Simulation summary

[HSE06] gallium arsenide GaAs, complex of interstitial H and a Si-for-Ga substitution, charge +1, spin 1/2, about C3v symmetry, nucleus: As with 4 Ga at 2.44 to 2.45 Å, 8.5 Å from the atom with the most spin, mean of 3 alike (remark: this charge is never the stable one): quadrupole coupling constant e²qQ/h of ⁷⁵As = 7.32 MHz, ηQ = 0.81, spin-up minus spin-down electron count in the atom's Voronoi cell = 0.007 electrons, site-projected net spin of p character (PAW sphere) = 0.004 electrons